Calculated properties

crystal & space group & case & theory & remark & result \\
\hline
tetragonal Ta4Fe5Ge & P4/mmm & - & DFT (PBEsol) & - & reflectance R at λ = 589 nm 57.14 %; refractive index n (λ = 589 nm) 4.141; extinction coefficient at 589 nm 3.495; refractive index n (λ = 193 nm) 1.306; extinction coefficient at 193 nm 2.919 \\
Ag2InF5 & Cmcm & +1% biaxial strain in the (010) plane & DFT (PBEsol) & - & mean atomic volume 17.3 Å³ per atom \\
α-quartz GeO2 & P3121 & +1.5% uniaxial strain along [1-100], other dimensions held & hybrid DFT (HSE06) & doubtful & harmonic average of the effective mass of holes over crystal directions 3.693 m₀ \\
monoclinic MnFe3N4 & Pc & - & MACE-MPA-0 (machine-learned potential) & - & transverse elastic wave velocity in the polycrystal 1.560 km s⁻¹; θ_D^el 248.5 K \\
ZrNb5Ir2 & P-4m2 & - & SevenNet-l3i5 (machine-learned potential) & - & mean atomic volume 17.8 Å³ per atom \\
rhombohedral CaLa2ZrO6 & R3 & - & B1WC & - & theoretical min. direct gap 6.028 eV \\
tetragonal TaW7 & P4/mmm & - & LAK & doubtful: it includes the strain energy of another functional's geometry & E_f -0.03 eV/atom \\
trigonal ordered W0.5Mo0.5AsBr & P3m1 & (0001)-plane biaxial strain: +2% & TASK & - & harmonic average of the effective mass of holes over crystal directions 4.133 m₀ \\